Crystal & Case & Functional & Remark & Bond dissociation energy at 0 K [eV] \\
\hline
gas-phase dissociation MeOCH2CH2OMe → CH3OCHCH2OCH3 + H & parent molecule: 1,2-dimethoxyethane & B2GP-PLYP-D3(BJ)//ωB97X-D3(BJ) & not checked against measurements & 3.91 \\
gas-phase dissociation GeH2(PMe3) → GeH2 + PMe3 & - & CCSD(T)//ωB97X-D3(BJ) & not checked against measurements & 1.43 \\
reaction TaF2(OH)(g) → TaF2(g) + OH(g) & - & CCSD(T)//ωB97X-D3(BJ) & not checked against measurements; a ground state's spin is unsure & 5.60 \\
gas-phase dissociation Sn(OMe) → Sn + OCH3 & - & CCSD(T)//ωB97X-D3(BJ) & not checked against measurements; an atom's spin-orbit lowering may be too small & 3.18 \\
gas-phase dissociation CuMe2 → CuMe + CH3 & - & r2SCAN-D4//ωB97X-D3(BJ) & not checked against measurements; the double hybrid and the other functionals disagree & 1.41 \\
gas-phase dissociation Si(vinyl)3 → Si(vinyl)2 + C2H3 & - & r2SCAN-D4//ωB97X-D3(BJ) & not checked against measurements & 3.16 \\
gas-phase dissociation styrene → Ph + C2H3 & - & PBE0-D3(BJ)//ωB97X-D3(BJ) & not checked against measurements & 4.85 \\
gas-phase dissociation ZrMe2 → ZrMe + CH3 & - & r2SCAN-D4//ωB97X-D3(BJ) & not checked against measurements; a ground state's spin is unsure & 2.94 \\
the gas-phase dissociation RhF3 → RhF2 + F & - & ωB97M-V//ωB97X-D3(BJ) & not checked against measurements & 2.40 \\
the gas-phase dissociation SF2Cl → SFCl + F & - & CCSD(T)//ωB97X-D3(BJ) & not checked against measurements & 2.00 \\
gas-phase dissociation Ta(NEt2) → Ta + NEt2 & - & ωB97M-V//ωB97X-D3(BJ) & not checked against measurements; an atom's spin-orbit lowering may be too small & 3.35 \\
gas-phase dissociation HfCpH → HfH + Cp & - & B2GP-PLYP-D3(BJ)//ωB97X-D3(BJ) & not checked against measurements; a ground state's spin is unsure; a structure keeps a stray imaginary mode & 4.70 \\
reaction SnHI2(g) → SnI2(g) + H(g) & - & PBE0-D3(BJ)//ωB97X-D3(BJ) & not checked against measurements & 1.19 \\
gas-phase dissociation SbHMe → SbH + CH3 & - & PBE0-D3(BJ)//ωB97X-D3(BJ) & not checked against measurements & 2.21 \\
gas-phase dissociation SnMeCl3 → SnMeCl2 + Cl & - & PBE0-D3(BJ)//ωB97X-D3(BJ) & not checked against measurements & 3.72 \\
reaction CH2Br2(g) → CHBr2(g) + H(g) & - & B2GP-PLYP-D3(BJ)//ωB97X-D3(BJ) & not checked against measurements & 4.04 \\
the gas-phase dissociation Mn(MeCp)(CO)2 → Mn(CO)2 + MeCp & - & ωB97M-V//ωB97X-D3(BJ) & not checked against measurements; a ground state's spin is unsure & 3.71 \\
gas-phase dissociation EtCOMe → CH3CH2CO + CH3 & parent molecule: 2-butanone & PBE0-D3(BJ)//ωB97X-D3(BJ) & not checked against measurements & 3.52 \\
gas-phase dissociation PMe2(SMe) → PMe2 + SMe & - & PBE0-D3(BJ)//ωB97X-D3(BJ) & not checked against measurements & 2.80 \\
the gas-phase dissociation NbF5(OH2) → NbF4(OH2) + F & - & PBE0-D3(BJ)//ωB97X-D3(BJ) & not checked against measurements & 5.24 \\
gas-phase dissociation NsBu2 → CH3CH2CHNCH(CH3)CH2CH3 + CH3 & parent molecule: di-sec-butylaminyl radical & r2SCAN-D4//ωB97X-D3(BJ) & not checked against measurements & 0.81 \\
gas-phase dissociation GaCl2(StBu) → GaCl2 + StBu & - & r2SCAN-D4//ωB97X-D3(BJ) & not checked against measurements & 3.24 \\
Si–Cl bond in gas-phase SiCl & - & B2GP-PLYP-D3(BJ)//ωB97X-D3(BJ) & not checked against measurements & 4.33 \\
the gas-phase dissociation BuPO3H2 → CH3CH2CH2CH2PO2OH + H & parent molecule: butylphosphonic acid & ωB97M-V//ωB97X-D3(BJ) & not checked against measurements & 4.85 \\
gas-phase dissociation TiCp(OMe) → TiCp + OCH3 & - & r2SCAN-D4//ωB97X-D3(BJ) & not checked against measurements; a ground state's spin is unsure & 4.91 \\
reaction NiOBr(g) → NiO(g) + Br(g) & - & ωB97M-V//ωB97X-D3(BJ) & not checked against measurements & 2.93 \\
the gas-phase dissociation Mo(C2H4)(CO)5 → Mo(CO)5 + C2H4 & - & PBE0-D3(BJ)//ωB97X-D3(BJ) & not checked against measurements & 1.19 \\
reaction Mo(C2H4)(CO)3(g) → Mo(C2H4)(CO)2(g) + CO(g) & - & PBE0-D3(BJ)//ωB97X-D3(BJ) & not checked against measurements & 2.04 \\
reaction WOF2(g) → WF2(g) + O(g) & - & CCSD(T)//ωB97X-D3(BJ) & not checked against measurements; a ground state's spin is unsure & 7.52 \\
the gas-phase dissociation Zn(SiCl3)Cl → ZnCl + SiCl3 & - & B2GP-PLYP-D3(BJ)//ωB97X-D3(BJ) & not checked against measurements & 3.03 \\
gas-phase dissociation ZrEt → Zr + C2H5 & - & ωB97M-V//ωB97X-D3(BJ) & not checked against measurements; a ground state's spin is unsure; an atom's spin-orbit lowering may be too small & 2.33 \\
the gas-phase dissociation PH2(OH) → PH(OH) + H & - & ωB97M-V//ωB97X-D3(BJ) & not checked against measurements & 3.25 \\